Simulation summary

* MgGeO2 (space group No. 166): PBEsol computed smallest valence-to-conduction band gap at the same k-point 1.399 eV
* Sc2InAlN4 (space group No. 166): PBE ΔH_f -1.29 eV/atom